At the DFT-r2SCAN level, a Zn atom (bonded to 5 O; 3.72 Å from the defect) at an O vacancy holding one H (charge -1; as H on metal; the missing O was bonded to 3 In and 1 Ga; nearest metals Ga at 1.5 Å, Zn at 1.9 Å, Ga at 2.2 Å, Zn at 3.2 Å and Ga at 3.3 Å) in amorphous InGaZnO₄ (remark: such values missed their lab check; a learned potential made the glass; metals trap two of the electrons, and in HSE06 such forms are almost never as stable as charge +1) shows a quadrupole coupling C_Q of ⁶⁷Zn of -4.3 MHz and a field-gradient asymmetry η of 0.89. According to ωB97M-V//ωB97X-D3(BJ), the gas-phase dissociative ionization e⁻ + Al(nPr)Cl2 → Al(nPr)Cl⁺ + Cl + 2 e⁻ (remark: not checked against measurements) has a thermochemical threshold energy at 0 K of 11.59 eV. According to transition-state theory on HSE06-D3(BJ)//r2SCAN+rVV10, tricarbonyl(trimethylenemethane)ruthenium adsorbed on a full inhibitor layer of butanoic acid (bound by nPrCOOH + OH* → C4H7O2* + H2O; 0.7 per nm²) on SiOCH, modeled as methylated amorphous SiO₂ with 2.8 Si-CH₃ and 1.4 OH per nm² (surface cell area 1.45 nm²) (remark: not checked against measurements; one patch of a glass that a learned potential made; the slab may have a lower form; with estimated vibrations) has a log10 of the rate constant of molecular desorption in s⁻¹ (150 °C) of 11.3 and a log10 of the rate constant of molecular desorption in s⁻¹ (250 °C) of 12.6. At the rev-vdW-DF2 level, the reaction Ru(tmm)(CO)3* → Ru(CH2C(CH)CH2)(CO)3* + H* on Ru(0001) precovered with 5.0 O per nm² (1.59 nm² cell, tmm: trimethylenemethane) shows a C-H distance in the transition state (breaking bond) of 1.59 Å, a magnitude of the transition state's imaginary frequency (rigid slab) of 769 cm-1, a net Bader charge on the adsorbate in the transition state of -0.62 e and a zero-point correction to the forward barrier of -0.13 eV. At the rev-vdW-DF2 level, an adlayer of tmm on Ru/Si-terminated CsCl-type RuSi(110) (0.97 nm² cell, tmm: trimethylenemethane) (remark: the surface itself rearranges; a forced packing, past saturation) shows a work function (6.2 per nm²) of 4.41 eV and a mean Bader charge per adsorbate (6.2 per nm²) of -0.97 e. According to DFT-HSE06, a complex of interstitial O and interstitial O in sapphire (aluminum(III) oxide) (charge +1, spin 1/2, about C1 symmetry, nucleus: Al with 6 O at 1.77 to 1.98 Å, 1.77 Å from the atom with the most spin) (remark: the isotropic part lacks core polarization) has an isotropic ²⁷Al hyperfine coupling a of -20.0 MHz and an axial ²⁷Al hyperfine coupling b (A∥ = a + 2b) of 1.33 MHz. According to HSE06 on r2SCAN+rVV10 geometries, B1-phase Ga₀.₇₅Sc₀.₂₅N with Al occupying 8.33% of cation sites (no applied stress, one SQS realization with cell contents Ga₃₂Sc₁₂Al₄N₄₈) (remark: the same calculation in r2SCAN+rVV10 missed its lab check) has an energy relative to the wurtzite phase of 499.1 meV per formula unit. At the harmonic transition-state theory on r2SCAN+rVV10//rev-vdW-DF2 level, the reaction CH2CO* + O* → CHCO* + OH* on Mo(110) (remark: the same calculation in rev-vdW-DF2 missed its lab check on barriers) shows a log10 of the forward rate constant in s⁻¹ (200 °C, per site at unit coverages) of -1.1, a log10 of the forward rate constant in s⁻¹ (300 °C, per site at unit coverages) of 1.4, a log10 of the forward rate constant in s⁻¹ (400 °C, per site at unit coverages) of 3.2 and a log10 of the backward rate constant in s⁻¹ (300 °C, per site at unit coverages) of 5.5. At the transition-state theory on r2SCAN+rVV10 (no better than guessing on published processes) level, the initial uptake of MoCl5 after the inhibitor pyridine (100 Pa; a full layer wherever it stays) on clean Mo(110) vs. amorphous TiO₂ with 4.1 OH/nm² (precursor pressure of 10 Pa) (remark: this method missed its lab check on sticking probabilities; first steps on ideal surfaces, not a film's selectivity; one patch of a glass that a learned potential made; the limits are for a further step that takes 1 s or no time; this approach missed its lab check on selectivity; uptake on Mo(110) may be too high) shows a lower limit of log10 of the uptake rate on Mo(110) over that on TiO2 (550 °C) of -4.3 and a upper limit of log10 of the uptake rate on Mo(110) over that on TiO2 (550 °C) of 0.4. At the r2SCAN-D4/SMD//B3LYP-D4 level, the aqueous cleavage of the Sn-O bond of Sn(CH3)(OH)2-OSn(OH)2CH3 (a cluster model of a tin-oxo resist) by H2PO4⁻ (3 further explicit waters, etchant at 1 mol/L, a path on which the metal first binds the new group) (remark: this method missed its lab check; the vibrations don't confirm a saddle; includes the metal's uptake of water; the metal may hold too few waters; forms with a further bridge, which can be much lower, were left out) shows a Gibbs energy of the first transition state relative to the separated reactants (Sn-O forms, 25 °C) of -12.0 kJ/mol. At the optB88-vdW//rev-vdW-DF2 level, I atom transfer from adsorbed SiBrI₂ to the Si-terminated NbSi₂(10-12) surface, leaving SiBrI* (remark: not checked against measurements) shows a reaction energy (each species adsorbed separately) of -0.45 eV. According to B2GP-PLYP-D3(BJ)//ωB97X-D3(BJ), the gas-phase dissociative ionization e⁻ + LaMe2(OH) → LaMe(OH)⁺ + CH3 + 2 e⁻ (remark: not checked against measurements) has a thermochemical threshold energy at 0 K of 7.68 eV. According to scalar-relativistic MP2, the isolated neutral P–Cu diatomic system (lowest potential curve found, separated-atom asymptote set to zero) (remark: not checked against measurements) has an interaction energy (0.5 Å apart) of 840.0 eV, an interaction energy (0.6 Å apart) of 487.8 eV, an interaction energy (0.7 Å apart) of 275.8 eV, an interaction energy (0.8 Å apart) of 156.8 eV, an interaction energy (0.9 Å apart) of 92.36 eV and an interaction energy (1 Å apart) of 56.48 eV. According to DFT-r2SCAN, Cl at the Σ = 9 (221)[1-10] symmetric tilt grain boundary in fcc Cu (solute in place of Cu, solute density per area 2.61 nm⁻²) has a shortest Cl-Cu distance of 2.39 Å, a Bader charge of the Cl solute of -0.62 e and an expansion normal to the boundary, relative to the clean one of 0.24 Å. At the r2SCAN+rVV10 level, a free-standing (001) film of 8 cation layers cut from monoclinic (P21/c) HfO2 (in-plane lattice relaxed, with areas as cut, bare) (remark: not checked against measurements) shows a lower principal in-plane strain from the bulk's lattice (positive if tensile) of -3.02 %, a higher principal in-plane strain from the bulk's lattice (positive if tensile) of 1.30 % and an energy gained by relaxing the in-plane lattice of 30.7 meV per cation. At the PBE0-D3(BJ)//ωB97X-D3(BJ) level, the reaction SnF(OH)(g) → Sn(OH)(g) + F(g) (remark: not checked against measurements) shows a bond dissociation energy at 0 K of 5.19 eV. At the DD-PBE0 on HSE06 geometries level, a C vacancy in 4H-carborundum in #186 (4H polytype, charge -1, spin 1/2, on the quasi-cubic site of C, about Cs symmetry, nucleus: C with 4 Si at 1.86 to 1.89 Å, 1.88 Å from the atom with the most spin, mean of 2 alike) shows an isotropic ¹³C hyperfine coupling a of 5.86 MHz, an axial ¹³C hyperfine coupling b (A∥ = a + 2b) of 1.76 MHz and a net spin on the atom (in its Voronoi cell) of 0.016 electrons. According to HSE06 on r2SCAN geometries, an O atom (bonded to 3 Ga; 2.41 Å from the defect) at interstitial H (charge -1; as H on metal; nearest metals Ga at 1.6 Å, Ga at 1.9 Å, Ga at 2.8 Å, Ga at 2.9 Å and Ga at 2.9 Å) in amorphous Ga2O3 (remark: such values missed their lab check; a learned potential made the glass; usually not the lowest form at this charge) has a quadrupole coupling C_Q of ¹⁷O of 6.00 MHz. According to transition-state theory on HSE06-D3(BJ)//r2SCAN+rVV10, the reaction Mo(NMe2)4 → Mo(NMe2)3* + NMe2* (opening one of the surface's Si-Si bonds; Mo(NMe2)4 = tetrakis(dimethylamido)molybdenum) on dimerized Si(100)-(2×1) surface saturated with one H atom per dimer atom (A = 1.18 nm², P = 10 Pa) (remark: r2SCAN+rVV10 missed its lab check on sticking probabilities; a higher saddle may lie on the way; a structure isn't fully relaxed; an electron probably moves on adsorption; an unconfirmed saddle; with estimated vibrations) has a log10 of the rate constant of the reaction from the adsorbed state in s⁻¹ (250 °C) of 2.4. According to r2SCAN+rVV10, layered hexagonal AlN, held flat, with Si substituted on 12.5% of cation sites and 4.17% of cation sites left vacant for charge compensation (no applied stress, one SQS realization with cell contents Al₄₀Si₆N₄₈) (remark: not checked against measurements) has an energy relative to the wurtzite phase of 221.8 meV per formula unit. According to DFT-HSE06, a Si atom (bonded to 3 O at 1.62 to 1.65 Å and 1 N at 1.74 Å; 4.4 Å into the amorphous SiO2 from the interface) in a stack of nitrided SiO2 on Si(001) (remark: one small model of the interface) has an intrinsic-atomic-orbital (IAO) charge of Si (ground state) of 1.75 e. According to r2SCAN molecular dynamics, one impact of a neutral 56 eV Ar atom on graphite(0001) (incident along the normal, aimed at a point 0.1 Å from the highest C atom, on a line that passes 0.10 Å from C at the top and 1.36 Å from C at the top, slab at 0 K) (remark: one trajectory, not a mean) has a greatest depth of the Ar (below the host's highest atom, negative above it) of 0.35 Å and a closest approach of the projectile to any C atom of 1.23 Å. At the harmonic transition-state theory on r2SCAN+rVV10//rev-vdW-DF2 level, *CH₃OH → *CH₃ + *OH on the Al-terminated (110) facet of Al₃Ta (remark: the same calculation in rev-vdW-DF2 missed its lab check on barriers; a structure isn't fully relaxed; the program warned about an electronic state) shows a log10 of the forward rate constant in s⁻¹ (200 °C) of 5.8, a log10 of the forward rate constant in s⁻¹ (300 °C) of 7.3, a log10 of the forward rate constant in s⁻¹ (400 °C) of 8.3, a log10 of the backward rate constant in s⁻¹ (300 °C, per site at unit coverages) of -7.7 and a log10 of the reaction probability per collision from the gas (300 °C) of -2.0. According to PBEsol + defect scattering theory, a substitutional La dopant in elemental rhodium in #225 has a residual resistivity in the dilute limit of 3.69 μΩ cm per at.%.